the reaction Ti(N(CH3)2)4* → Ti(N(CH3)2)3* + N(CH3)2* on Al-terminated γ-TiAl(110)
functional: harmonic transition-state theory on rev-vdW-DF2
remark: this method missed its lab check on barriers
log10 of the forward rate constant in s⁻¹ (200 °C): 11.2
log10 of the forward rate constant in s⁻¹ (300 °C): 11.3
log10 of the forward rate constant in s⁻¹ (400 °C): 11.4
log10 of the backward rate constant in s⁻¹ (300 °C, per site at unit coverages): 0.1
log10 of the reaction probability per collision from the gas (300 °C): 0.0

reaction Nb(OH)<sub>2</sub>(g) + e⁻ → Nb(OH)⁻(g) + OH(g)
functional: ωB97M-V//ωB97X-D3(BJ)
remark: not checked against measurements
thermochemical threshold energy at 0 K: 4.77 eV

InGaZnO<sub>4</sub> (amorphous, low density, 4.75 g/cm³), In atom (bonded to 5 O; 2.49 Å from the defect) at an O vacancy holding two H (charge +2; as one H on metal and a hydroxyl; the missing O was bonded to 2 In, 1 Ga and 1 Zn; nearest metals Ga at 1.9 Å, In at 2.2 Å, In at 2.6 Å, Zn at 2.6 Å and Zn at 3.5 Å)
functional: DFT-r2SCAN
remark: not checked against measurements; a learned potential made the glass; without the cell's charged background, about 0.2 eV higher per unit of positive charge; with the core hole its sign may differ
initial-state In 1s binding-energy shift (relative to its element's mean in the defect-free film): 0.23 eV
initial-state In 1s binding-energy shift (relative to the same atom without the defect): 0.62 eV

adsorbate-free GaN(10-10), reaction In (adatom) + Ga (top layer) → In (top layer) + Ga (adatom) (incorporation of an adatom), 1.32 nm² cell
functional: r2SCAN+rVV10
remark: not checked against measurements; includes a rearrangement of the surface
incorporation energy (negative if favourable): 0.85 eV

macedonite (PbTiO<sub>3</sub>), tungsten at an interstitial site
functional: DFT-r2SCAN
remark: the guest may have taken a host atom's site; this charge state isn't settled
Bader charge of the W atom (defect charge +6): 3.13 e
Bader charge of the W atom (defect charge +5): 3.01 e
Bader charge of the W atom (defect charge +3): 2.76 e

TaSi<sub>2</sub> (space group P6<sub>2</sub>22), copper at an interstitial site
functional: DFT-r2SCAN
Bader charge of Cu: -1.75 e
magnetic moment of Cu: 0.0 μB
relaxation volume: 16.5 Å³
shortest Cu-Si distance: 2.11 Å
shortest Cu-Ta distance: 2.67 Å

O<sub>2</sub>* on NiSi(010) (Ni/Si termination, cell with b < a < c)
functional: RPBE//rev-vdW-DF2
remark: the same calculation in rev-vdW-DF2 missed its lab check; some starts fell apart, so it may be short-lived
adsorption energy (negative if bound): -2.56 eV
formation energy (against H2O(g) and H2(g)): 2.16 eV

CCHCHCHC adsorbed on Al/Ni-terminated NiAl(110) precovered with 8.5 O per nm², 0.94 nm² cell
functional: r2SCAN+rVV10//rev-vdW-DF2
remark: the same calculation in rev-vdW-DF2 missed its lab check on clean surfaces; the layer rearranges into a higher form than its reference, and a lower one may exist
formation energy (against CH4(g) and H2(g)): 7.52 eV
change in adsorption energy from the clean surface (positive if weaker): 0.58 eV